Within PBEsol on r²SCAN+rVV10 geometries, an unsupported (011) nanosheet comprising 8 cationic layers of m-ZrO2 (P21/c) (H2O adsorbed on both faces, 3 per 38 Å² on each) (remark: not checked against measurements; sensitive to the arrangement of H) is found to have a magnitude of the difference between its faces' vacuum levels of 0.00 eV.

an unsupported (010) nanosheet comprising 6 cationic layers of orthorhombic Pca21-HfO2 (polarization along c, H2O adsorbed on both sides, 4 per side per 26 Å² surface cell) was studied in r²SCAN on r²SCAN+rVV10 geometries (remark: not checked against measurements; some molecules are loosely bound and turn easily; sensitive to the arrangement of H), where its magnitude of the difference between its faces' vacuum levels equals 0.00 eV.